According to r²SCAN, NdThOs3Si3 [P4/nmm] has a shear modulus μ of 72.1 GPa and a modulus of elasticity of 182 GPa. According to GGA-PBE, zircon-type neodymium chromate(V) has a shear modulus μ of 38 GPa and a modulus of elasticity of 101 GPa. At the r2SCAN+rVV10 level, orthorhombic AgAuS [Pnma] shows a shear modulus μ of 12 GPa and a modulus of elasticity of 35 GPa. According to r²SCAN, monoclinic B8CrV [P2/m] has a shear modulus μ of 263 GPa and a modulus of elasticity of 588 GPa. According to r²SCAN, tetragonal Hf2InRh2 [P4/mbm] has a shear modulus μ of 56 GPa and a modulus of elasticity of 149 GPa. At the r²SCAN level, orthorhombic Al6NbTi2Zn [Cmmm] (no spin) shows a shear modulus μ of 84 GPa and a modulus of elasticity of 205 GPa. According to r²SCAN, tetragonal GeTeY [P4/nmm] has a shear modulus μ of 36 GPa and a modulus of elasticity of 90 GPa. According to r²SCAN, orthorhombic GaNi2Sc2 [Immm] has a shear modulus μ of 43 GPa and a modulus of elasticity of 115 GPa. At the r²SCAN level, rhombohedral CrF6Zn [R-3] shows a shear modulus μ of 30 GPa and a modulus of elasticity of 70 GPa. According to r2SCAN+rVV10, monoclinic bismuth orthoborate [P2_1] has a shear modulus μ of 30 GPa and a modulus of elasticity of 67 GPa. At the r2SCAN+rVV10 level, monoclinic AlGeNaO4 [P2/m] shows a shear modulus μ of 47.5 GPa and a modulus of elasticity of 122 GPa. At the r2SCAN+U level, Cd2V2O7 [C2/m] shows a shear modulus μ of 30 GPa and a modulus of elasticity of 81 GPa. According to r²SCAN, NaLa(CO3)2 [Pmc21] has a shear modulus μ of 34 GPa and a modulus of elasticity of 88 GPa. According to r2SCAN+U, tetragonal FeO4Ti [I4_1md] has a shear modulus μ of 93 GPa and a modulus of elasticity of 240 GPa. According to r²SCAN, trigonal potassium scandium double tungstate [P-3m1] has a shear modulus μ of 20.7 GPa and a modulus of elasticity of 53 GPa. According to r²SCAN, orthorhombic AgNa2Sb [Cmcm] has a shear modulus μ of 16 GPa and a modulus of elasticity of 40 GPa. According to r2SCAN+rVV10, orthorhombic AgCl2Cs has a shear modulus μ of 9 GPa and a modulus of elasticity of 25 GPa. According to r²SCAN, hexagonal C3Nb2Ta [P6_3/mmc] has a shear modulus μ of 197 GPa and a modulus of elasticity of 489 GPa. According to r²SCAN, cubic EuH6Rh2Th [Fm-3m] has a shear modulus μ of 23 GPa and a modulus of elasticity of 65 GPa. According to r²SCAN, orthorhombic Li2O2Pt [Immm] has a shear modulus μ of 48 GPa and a modulus of elasticity of 124 GPa. At the r²SCAN level, trigonal Cd4OTi2 [P-3m1] shows a shear modulus μ of 35 GPa and a modulus of elasticity of 91 GPa. At the r²SCAN level, tetragonal B2KSi [I4/mmm] shows a shear modulus μ of 32 GPa and a modulus of elasticity of 77 GPa. At the GGA-PBE level, full-Heusler Co2GaZr shows a shear modulus μ of 70.4 GPa and a modulus of elasticity of 185 GPa. According to r2SCAN+rVV10, tetragonal GaNaTe2 [I4/mcm] has a shear modulus μ of 10 GPa and a modulus of elasticity of 28 GPa. At the r²SCAN level, cubic Co2GeLi [Fm-3m] shows a shear modulus μ of 111 GPa and a modulus of elasticity of 275 GPa. At the r²SCAN level, orthorhombic B2IrW2 [Immm] shows a shear modulus μ of 176 GPa and a modulus of elasticity of 454 GPa. According to r²SCAN, CuAl2Si2N5 [P21] has a shear modulus μ of 128 GPa and a modulus of elasticity of 321 GPa. According to r²SCAN, orthorhombic As2MoTi [Pmc2_1] has a shear modulus μ of 86 GPa and a modulus of elasticity of 215 GPa. According to GGA-PBE, cubic praseodymium orthoaluminate (no spin) has a shear modulus μ of 136 GPa and a modulus of elasticity of 330 GPa. According to r²SCAN, cubic CHfN3Zr3 [Pm-3m] has a shear modulus μ of 174 GPa and a modulus of elasticity of 428 GPa. At the r2SCAN+rVV10 level, monoclinic AsFe2Se3 [C2/m] shows a shear modulus μ of 96 GPa and a modulus of elasticity of 229 GPa. According to r²SCAN, ThCoGe [Pnma] has a shear modulus μ of 58 GPa and a modulus of elasticity of 144 GPa.